Calculated properties

Hg4Ag (I4/m) by SCAN (remark: doubtful: it includes the strain energy of another functional's geometry) -> ΔH_f 0.09 eV per atom
Co2Cu2In2BiSb (No. 1), 67% unlike-species pairs, P1 ordering by optPBE-vdW (remark: doubtful: it includes the strain energy of another functional's geometry) -> ΔH_f 0.15 eV per atom
Mn4Fe3Ni (No. 139) by RPA@PBEsol (remark: doubtful: it includes the strain energy of another functional's geometry) -> ΔH_f 0.13 eV per atom
Ru2Pt2Ni5 (No. 12) by MACE-MPA-0 (machine-learned potential) -> ΔH_f 0.05 eV per atom